reaction MoH2Cp2* → MoH2(Cp)* + (Cp)* on Mo/N-terminated β-Mo2N(001) by r2SCAN+rVV10//rev-vdW-DF2 (remark: the same calculation in rev-vdW-DF2 missed its lab check; it probably has a faster way to split) → reaction barrier measured from the adsorbed reactant 0.13 eV, apparent activation energy relative to the gas-phase reactant -4.12 eV
amorphous InGaZnO4 (cooled at 270 K/ps), H atom (of a hydroxyl; nearest O at 0.967 and 2.32 Å; its O has In at 2.22 Å (which has 6 O), In at 2.24 Å (3 O), Zn at 2.24 Å (5 O)) at interstitial H (charge -1; as a hydroxyl; nearest metals Zn at 2.5 Å, In at 2.5 Å, In at 2.7 Å, Zn at 2.7 Å and Zn at 2.8 Å) by r2SCAN (remark: such values missed their lab check, which had only other elements; a learned potential made the glass; the structure isn't a minimum in HSE06; it may ionize in a larger cell; metals trap two of the electrons, and in HSE06 such forms are almost never as stable as charge +1; includes a lasting rearrangement of the glass) → ²H quadrupole coupling constant C_Q 0.297 MHz, electric field gradient asymmetry parameter 0.04
Na at an Ru site in a-Ru₃₇Ta₃₇N₂₆, mean over sites by PBEsol on r2SCAN geometries (remark: not checked against measurements; a learned potential made the glass; some hops differ from the host atom's; only 2 sites gave a value; sites were chosen for an easy hop of the host's atom) → attractive interaction energy with a neighbouring Ru vacancy (negative if repulsive) 0.64 eV
gaseous MoOI2 by PBE0-D3(BJ)//ωB97X-D3(BJ) (remark: the singlet is spin-contaminated, so the true gap may be twice this) → S–T gap (E_singlet − E_triplet) 28.3 kJ mol⁻¹